DFT results

Task: estimate the PET-OMAD-S (machine-learned potential) result for TiNbGe4 in Amm2, No. 38.
Answer: min. optical phonon freq. at Γ (imag. as negative) 90.33 cm⁻¹